Simulation summary

PBE+D4 gives ordered AlSe0.5S0.5 in P-6m2 a hole effective mass (harmonic mean over directions) of 0.512 m_e, a Voigt–Reuss–Hill shear modulus of 20.28 GPa, a Hill Young's modulus E_H of 50.60 GPa, an elastic constant C11 of 103.1 GPa and an elastic constant C12 of 28.27 GPa.
GGA-PBE gives InGa2N3 (indium gallium nitride) in R3 (+2.4% biaxial strain in the (0001) plane, other dimensions held) a hole effective mass (harmonic mean over directions) of 0.201 m_e, a ΔE vs. the undeformed cell of 15.74 meV atom⁻¹ and a ⟨σ_∥⟩ (tension positive) of 7.757 GPa.
GFN1-xTB (tight binding) gives ordered Mo0.5W0.5S2 in C2/m (+0.5% biaxial strain in the (100) plane) a hole effective mass (harmonic mean over directions) of 1.021 m_e.
optB88-vdW gives Sr2HfTiO6 in C2/m (on the lattice of Sr2HfSnO6) (remark: doubtful) a hole effective mass (harmonic mean over directions) of 1.744 m_e.
PW91 predicts that m-HfO2 (+2.4% uniaxial strain along [010]) has a hole effective mass (harmonic mean over directions) of 2.829 m_e.
PW91 gives Cs2TeSe2 in Cmc21 (+0.8% uniaxial strain along [010]) a hole effective mass (harmonic mean over directions) of 1.561 m_e.
LDA+U predicts that La2Mn2O7 (lanthanum manganese oxide) in Fd-3m (remark: doubtful) has a hole effective mass (harmonic mean over directions) of 1.936 m_e.
GGA-PBEsol predicts that ScTaO4 (scandium tantalum oxide) in Cmc21 (remark: doubtful) has a hole effective mass (harmonic mean over directions) of 1.436 m_e.
GGA-PBEsol gives ordered In0.125Al0.875N in P4/mmm (+2% biaxial strain in the (001) plane) a hole effective mass (harmonic mean over directions) of 0.457 m_e, a ΔE vs. the undeformed cell of 9.311 meV atom⁻¹ and a ⟨σ_∥⟩ (tension positive) of 8.002 GPa.
mBJ predicts that MgScGaO4 in R3m has a hole effective mass (harmonic mean over directions) of 1.683 m_e.
GGA-PBEsol gives ordered LiTa0.5Nb0.5O3 in P4/mmm (remark: doubtful) a hole effective mass (harmonic mean over directions) of 1.786 m_e.
mBJ predicts that HgInGaTe4 (mercury indium gallium telluride) in Aem2 (remark: doubtful) has a hole effective mass (harmonic mean over directions) of 0.475 m_e.